DFT results

crystal, symmetry, case, functional, remark, isotropic component of the aluminum-27 hyperfine interaction [MHz], ²⁷Al anisotropic hyperfine constant b (A∥ = a + 2b) [MHz]
alpha-Al2O3, #167, "Tc_Al center, charge 0, spin 1, about C1 symmetry, nucleus: Al with 6 O at 1.83 to 1.98 Å, 3.27 Å from the atom with the most spin", DD-PBE0 on HSE06 geometries, the isotropic part lacks core polarization, 6.91, 0.84
wurtzite AlN, #186, "Sr_Al center, charge +2, spin 3/2, about Cs symmetry, nucleus: Al with 4 N at 1.85 to 1.94 Å, 1.94 Å from the atom with the most spin, mean of 2 alike", HSE06, the ground state is unsure; the isotropic part lacks core polarization, -6.85, 0.28